m-hafnium oxide, Ag_{Hf} defect, charge -2, spin 1/2, about C1 symmetry, nucleus: O with 2 Hf at 1.97 to 2.07 Å and 1 Ag at 2.07 Å, 2.07 Å from the atom with the most spin by HSE06 => isotropic ¹⁷O hyperfine coupling a -56.1 MHz, axial ¹⁷O hyperfine coupling b (A∥ = a + 2b) -18.1 MHz, quadrupole coupling eQVzz/h of ¹⁷O -2.97 MHz, field-gradient asymmetry η 0.45, net spin on the atom (in its Voronoi cell) 0.107 electrons, net s spin on the atom (in its PAW sphere) 0.007 electrons
α-alumina (R3̄c, No. 167), Zr_{Al}–Zn_{Al} pair, charge +1, spin 1/2, about C1 symmetry, nucleus: O with 3 Al at 1.86 to 1.94 Å and 1 Zn at 2.20 Å, 2.7 Å from the atom with the most spin by r2SCAN on HSE06 geometries (remark: in a test radical the isotropic part was over 25% off the all-electron value) => isotropic ¹⁷O hyperfine coupling a -5.17 MHz, axial ¹⁷O hyperfine coupling b (A∥ = a + 2b) -5.18 MHz